crystal	case	theory	remark	mean length of the stretching bonds [Å]	Cartesian force constant between the bond's two atoms (along the bond) [eV/Å²]
amorphous SiO₂ with 4.1 OH/nm²	band of the antisymmetric C-H stretch of CH3 bonded to N (the 3rd highest in wavenumber of 3 such; 2 modes per cell) at the reacting site after the step O-H* + O-Hf(C5H5)(NMe2)2* → (O)2Hf(C5H5)(NMe2)* + HNMe2 (earlier: HfCp(NMe2)3 binds at O-H and loses NMe2 as HNMe2), supercell cross-section 1.5 nm²	r²SCAN+rVV10	one small patch, and a learned potential made the glass; the product may have lower forms	1.098	28.3